[r2SCAN ΔSCF on r2SCAN+rVV10 geometries] adsorbate-free Ir (111) facet, Ru atom (in O3Ru; bonded to 3 O, and to Ir of the surface) of the adsorbed product of the step RuO4 → RuO3* + O*, coverage 0.98 × 10¹⁴ cm⁻² (remark: its lab check passed, but had no case like this; its calibration, in a metal, may not carry over; the product may have lower forms; less sure for a transition metal in a compound): EB(Ru 3d5/2) (EF = 0, calibrated to one experimental line) = 281.98 eV
[RPBE ΔSCF on r2SCAN+rVV10 geometries] adsorbate-free Al (111) facet, Ru atom (in C5H5Ru; bonded to 5 C, and to 4 Al of the surface) of the adsorbed product of the step RuCp2 → Ru(C5H5)* + C5H5*, coverage 0.91 × 10¹⁴ cm⁻² (remark: its lab check passed, but had no case like this; its calibration, in a metal, may not carry over; the product may have lower forms; less sure for a transition metal in a compound): EB(Ru 3d5/2) (EF = 0, calibrated to one experimental line) = 279.39 eV
[RPBE ΔSCF on r2SCAN+rVV10 geometries] Ru(0001) with one hcp-bound O atom per four top-layer Ru atoms (2×2 periodicity), surface Ru atom (bonded to O and 9 Ru, and to Cl of the adsorbate; 1.1 Å below the adsorbate-free surface's top heavy atom; one of 2 alike) beside intact adsorbed NbCl5, coverage 0.99 × 10¹⁴ cm⁻² (remark: its lab check passed, but had no case like this): EB(Ru 3d5/2) (EF = 0, calibrated to one experimental line) = 280.13 eV, Ru 3d5/2 binding energy shift relative to the substrate peak = 0.13 eV
[r2SCAN ΔSCF on r2SCAN+rVV10 geometries] α-cristobalite SiO2(101) with 4.9 single silanols per nm², Ru atom (in a molecule with no bond to the surface; bonded to 8 C) of intact adsorbed RuCpEt(CO)2, coverage 0.61 per nm² (remark: its lab check passed, but had no case like this; its calibration, in a metal, may not carry over; less sure for a transition metal in a compound): Ru 3d5/2 binding energy (referenced to the vacuum level of the adsorbate-free surface, calibrated to one measured line) = 287.55 eV